Simulation summary

Within PBEsol, a neutral Nb interstitial in NbNiSn (F-43m) (24-atom cell) is found to have a density of states within about 0.4 eV of the Fermi level of 0.996 states/eV per atom.